Simulation summary

We ran DFT-PBE on Ti2C (space group Fd-3m) (-1% biaxial strain in the (001) plane) and found that its average volume per atom is 13 Å³ per atom.

When WCoSi2 (space group P4/mmm) is calculated with PET-OMat-S (machine-learned potential), the average volume per atom is 13 Å³ per atom.